{"compound": "freestanding (111)-oriented monoclinic ZrO2 (P21/c) thin film with a thickness of 6 cation layers", "system": "bare slab, 2 Al_Zr + 1 V_O per 49 Å² cell, Al in the middle layers", "method": "r²SCAN+rVV10", "remark": "not checked against measurements", "ΔE_sol vs. corundum and monoclinic ZrO2 [eV per Al]": 1.597, "abs. change in face-to-face E_vac offset (doped vs. undoped) [eV]": 0.40}
{"compound": "unsupported 6-cation-layer (111) slab cleaved from ferroelectric o-HfO2 (Pca21)", "system": "polar c axis, 1 OH⁻ and 1 H⁺ on the positive and negative faces respectively, doping 2 Al_Hf and 1 O vacancy per 45 Å², dopants in the slab center", "method": "PBEsol on r²SCAN+rVV10 geometries", "remark": "not checked against measurements; the doped film is only metastable", "ΔE_sol vs. corundum and monoclinic HfO2 [eV per Al]": 1.296}
{"compound": "isolated TiO2(101) slab of 6 cation layers cleaved from bulk anatase (I41/amd)", "system": "(2×1) slab cell, clean, 1 Al-for-Ti and 1 F-for-O substitutions per 39 Å² surface unit cell, dopants at the slab centre", "method": "one-shot HSE06 on r²SCAN+rVV10 orbitals and geometries", "remark": "not checked against measurements", "solution energy (taking up corundum and HF and giving off rutile TiO2 and H2O) [eV per Al]": -0.230}